| crystal | system | method | remark | C_Q(¹⁷O) [MHz] |
|---|---|---|---|---|
| InGaZnO4 in a low-density amorphous state at 5.24 g/cm³ | O atom (bonded to 2 In and 1 Zn at 1.94 to 2.19 Å), defect-free, quenched sample 8 | r2SCAN with semicore states | such values missed their lab check; a learned potential made the glass | 5.28 |